Computed values

## MgHf2O5 (Cmcm)
LDA results
remark: doubtful
electron effective mass: 1.54 m_e

## Rb2BiCuCl6 (Fm-3m)
GGA-PBEsol results
density: 3.996 g/cm³
mean distance to the nearest neighbour: 2.709 Å
lattice constant a: 10.29 Å
mean distance from the Bi site to its 6 nearest neighbours: 2.703 Å

## W4Mo3N7 (P3m1)
revPBE results
density of states within about 0.4 eV of the Fermi level: 0.548 states/eV per atom

## B4NP2As (Amm2)
GGA-PBE results
volume: 10.9 Å³/atom